When Pd_{i} in ferroelectric lithium metatantalate in #161 (with the pure elements as reservoirs) is calculated with HSE06 (remark: a lower state may be missing; the guest may have taken a host atom's site; a hybrid suits this metal reservoir poorly; not checked against measurements), the defect formation energy at mid-gap is 2.21 eV, the stable charge state q at midgap EF is 2 e, the formation energy at the VBM for charge state +4 is -7.82 eV, the formation energy at the VBM for charge state +3 is -5.54 eV, the formation energy at the VBM for charge state +2 is -3.22 eV and the formation energy at the VBM for charge state +1 is 0.13 eV. We ran r2SCAN on a vacant O site with F introduced at the defect near the boundary between Si4O5N2 and (001)-oriented Si (4.7 Å into the amorphous Si4O5N2 from interface 1) (remark: one site in one model; the defect moves or rebonds away from this site; its rebonding leaves an atom further out short of a bond; not checked against measurements) and found that its dissociation energy for release of a free F atom, defect charge q = +1 in both initial and final states is 6.09 eV and its F binding energy with respect to the isolated atom, Fermi energy at the valence-band edge of Si (positive if binding is favourable) is 6.09 eV.